LaY3Mo4O14 (P-1) by r²SCAN+U => stiffness coefficient c24 -2.9 GPa, stiffness coefficient c25 -0.4 GPa, stiffness coefficient c26 0.8 GPa, stiffness coefficient c34 4.9 GPa, stiffness coefficient c35 4.4 GPa, stiffness coefficient c36 3.0 GPa
AgPdTe4 (C2/m) by r²SCAN+rVV10 => stiffness coefficient c11 81.9 GPa, stiffness coefficient c12 57.2 GPa, stiffness coefficient c13 23.4 GPa, stiffness coefficient c22 94.6 GPa, stiffness coefficient c23 21.3 GPa, stiffness coefficient c33 77.9 GPa
CuSbS (Pnma) by DFT (r2SCAN) => stiffness coefficient c44 31.8 GPa, stiffness coefficient c55 38.7 GPa, stiffness coefficient c66 14.9 GPa
clinopyroxene zinc metasilicate by DFT (r2SCAN) => stiffness coefficient c11 126 GPa, stiffness coefficient c12 45.0 GPa, stiffness coefficient c13 63.7 GPa, stiffness coefficient c22 123 GPa, stiffness coefficient c23 92.5 GPa, stiffness coefficient c33 298 GPa